DFT results

crystal	symmetry	system	theory	remark	result
K + Cd system (two neutral atoms in free space)	-	lowest electronic state found, relative to the separate atoms	scalar-relativistic MP2	not checked against measurements	interaction energy ΔE_int at 1.3 Å 44.38 eV; interaction energy ΔE_int at 1.4 Å 31.11 eV; interaction energy ΔE_int at 1.5 Å 22.09 eV; interaction energy ΔE_int at 1.6 Å 15.92 eV; interaction energy ΔE_int at 1.8 Å 8.697 eV; interaction energy ΔE_int at 2 Å 4.964 eV
gas-phase EI fragmentation WF(OH) + e⁻ → [W(OH)]⁺ + F + 2e⁻	-	-	CCSD(T)//ωB97X-D3(BJ)	not checked against measurements; a ground state's spin is unsure	thermodynamic threshold energy at 0 K 13.71 eV
amorphous SiO2 with 4.1 OH per nm²	-	reaction O-H* + MoO2Cl2 → O-MoO2Cl* + HCl at a full inhibitor layer of HCOOH (bound by HCOOH + OH* → CHO2* + H2O; 4.1 per nm²), less one molecule per cell,, 1.45 nm² cell, gas at 10 Pa	transition-state theory on HSE06-D3(BJ)//r2SCAN+rVV10	not checked against measurements; one patch of a glass that a learned potential made; the slab has a lower form; with estimated vibrations	log10 of the net rate per site in s⁻¹ at 250 °C, ignoring competing reactions -4.2; log10 of the net rate per site in s⁻¹ at 400 °C, ignoring competing reactions -3.5; log10 of the net rate per site in s⁻¹ at 550 °C, ignoring competing reactions -3.0
dissociation of adsorbed CH3O into adsorbed CH3 and O on Ir(111)	-	-	r2SCAN+rVV10//rev-vdW-DF2	not checked against measurements	surface reaction energy ΔE, each adsorbate in its own cell -0.48 eV
non-polar orthorhombic (Pbcn) Hf0.5Zr0.5O2 with Nb on 12.5% of the cation sites and N on 6.25% of the anion sites	-	stress-free, one quasi-random Hf14Zr14Nb4O60N4 cell	HSE06 on r2SCAN+rVV10 geometries	not checked against measurements	HOMO energy relative to the polar Pca2_1 phase, anion-aligned -0.24 eV; CBM relative to the polar Pca21 phase's CBM, anion-aligned 0.30 eV
β-Si3N4(0001) (6.0 NH2/nm², 6.0 NH/nm²)	-	Si atom (bonded to 4 Cl, and to N of the surface) of intact adsorbed SiCl4, coverage 0.67 per nm²	HSE06 ΔSCF on r2SCAN+rVV10 geometries	its lab check passed, but had no case like this	Si 2p3/2 XPS peak position on a binding-energy scale zeroed at the adsorbate-free surface's vacuum level and calibrated with one measured line 107.43 eV; E_B(Si 2p3/2) − E_B(substrate Si 2p3/2) 2.75 eV
ferroelectric LiNbO3	R3c	P on Li's site, in the growth that favours it most, with chemical potentials relative to the elements of -0.66 eV for P and -2.06 eV for Li	r2SCAN with HSE06 band edges	not checked against measurements	defect formation energy at the valence band maximum (q = +4) -11.94 eV; defect formation energy at the valence band maximum (q = +2) -4.30 eV; defect formation energy at the valence band maximum (q = 0) 4.44 eV; defect formation energy E^f for a mid-gap Fermi level -1.88 eV
lanthanum substituted for hafnium at the head-to-tail 90° domain wall on the (011) plane of HfO2 (space group Pca2_1)	-	a twin that exchanges b and c, by the operation (a,c,b), charge -1, defect at (0, 0, 0) of the non-polar parent's cell, one defect per 74 Å² of wall, wall moving with oxygen staying in its cation tetrahedron	r2SCAN on r2SCAN+rVV10 geometries	not checked against measurements; the periodic cell distorts the wall's potential step; the wall slides freely from some places; uncorrected for its images' field, which can attract the wall	overall DW propagation barrier across the defect site (easier direction) 0.292 eV; overall energy barrier for the domain wall to pass the defect, harder direction 0.451 eV